- H interstitial in amorphous In-Y-O (In:Y = 5:1), charge state q = -1, hydroxyl with r(O–In) = 2.20, 2.23, 2.40 Å and r(H···O) = 1.98 Å to the next O: r2SCAN (remark: a learned potential made the glass; this method's wavenumbers just missed their lab check) harmonic wavenumber of the O–H stretching mode 3410 1/cm, r(O–H) 0.981 Å, net charge on H by Bader partitioning 0.61 e
- H_i defect in amorphous In-Ga-Zn oxide, cation ratio In:Ga:Zn = 1:2:1, +1 charge state, OH with O bonded to Ga×2 (1.93/1.94 Å), d(H···O) = 2.19 Å to the next O: r2SCAN (remark: a learned potential made the glass; this method's wavenumbers just missed their lab check) harmonic wavenumber of the O–H stretching mode 3657 1/cm, r(O–H) 0.970 Å, net charge on H by Bader partitioning 0.61 e
- interstitial H in amorphous In-Ga-Sn oxide (In:Ga:Sn = 1:1:1), charge -1, as a hydroxyl whose O is bonded to Ga at 1.92 Å, In at 2.22 Å, with the next O 2.51 Å from H: r2SCAN (remark: a learned potential made the glass; this method's wavenumbers just missed their lab check) harmonic wavenumber of the O–H stretching mode 3692 1/cm, r(O–H) 0.970 Å, net charge on H by Bader partitioning 0.59 e
- interstitial H in amorphous In-Sn-Zn oxide (In:Sn:Zn = 1:1:1), charge +1, as a hydroxyl whose O is bonded to Zn at 1.99 Å, Sn at 2.08 Å, Zn at 2.28 Å, with the next O 1.56 Å from H: r2SCAN (remark: a learned potential made the glass; this method's wavenumbers just missed their lab check) harmonic wavenumber of the O–H stretching mode 2695 1/cm, r(O–H) 1.017 Å, net charge on H by Bader partitioning 0.62 e
- H interstitial in amorphous In-Sn-O (In:Sn = 9:1), charge state q = +1, hydroxyl with r(O–In) = 2.21, 2.23, 2.25 Å and r(H···O) = 1.99 Å to the next O: r2SCAN (remark: a learned potential made the glass; this method's wavenumbers just missed their lab check) harmonic wavenumber of the O–H stretching mode 3449 1/cm, r(O–H) 0.979 Å, net charge on H by Bader partitioning 0.59 e
- H interstitial in amorphous In-Sc-O (In:Sc = 5:1), hydroxyl O bridging two Sc at 2.17 and 2.26 Å and one In at 2.25 Å, 1.73 Å between H and the next-closest O, defect in the -1 state: r2SCAN (remark: a learned potential made the glass; this method's wavenumbers just missed their lab check) harmonic wavenumber of the O–H stretching mode 3085 1/cm, r(O–H) 0.996 Å, net charge on H by Bader partitioning 0.58 e
- H interstitial in amorphous In-Sn-O (In:Sn = 5:1), charge state q = +1, hydroxyl with r(O–In) = 2.21, 2.24, 2.47 Å and r(H···O) = 2.32 Å to the next O: r2SCAN (remark: a learned potential made the glass; this method's wavenumbers just missed their lab check) harmonic wavenumber of the O–H stretching mode 3620 1/cm, r(O–H) 0.974 Å, net charge on H by Bader partitioning 0.58 e
- H_i defect in amorphous In-Hf-Zn oxide, cation ratio In:Hf:Zn = 3:1:2, charge +1, hydroxyl O bonded to Hf at 2.10 Å and In at 2.32 and 2.38 Å, next O at 1.54 Å from H: r2SCAN (remark: a learned potential made the glass; this method's wavenumbers just missed their lab check) harmonic wavenumber of the O–H stretching mode 2778 1/cm, r(O–H) 1.009 Å, net charge on H by Bader partitioning 0.61 e